Simulation summary

Calculations on 4H-SiC (space group P6₃mc) in which Be replaces 6.25% of the Si atoms (3.0×10²¹ cm⁻³) (charge-neutral periodic doping, hexagonal site bonded to 4 carbon atoms, cell fixed to the undoped r2SCAN lattice, dopant site symmetry 3m, no spin-orbit interaction) with LAK on r2SCAN geometries (remark: not checked against measurements; another form is close in energy, and other methods may prefer it; its carriers are neither clearly free nor bound) yield a CBM energy of the doped crystal relative to the pristine CBM, after alignment at the host cores of 0.261 eV, a fraction of spectral weight preserved at the conduction band edge of 98 %, an atom-projected weight of Be at the conduction band edge EC of 0.6 % and a conduction-band-edge spin splitting ΔEc (minority − majority) of 0.009 eV. Calculations on a-In-Sn-Zn-O (In:Sn:Zn = 1:1:1) containing an H_i defect (charge state +1, H forms a hydroxyl on an O with one Sn (2.15 Å) and two In neighbours (2.19, 2.46 Å), nearest other O 1.49 Å from H) with r2SCAN (remark: a learned potential made the glass; this method's wavenumbers just missed their lab check) yield an O-H stretching frequency in the harmonic approximation of 2390 cm-1, a d_O-H of 1.035 angstrom and a net atomic charge of H from Bader analysis of 0.62 e.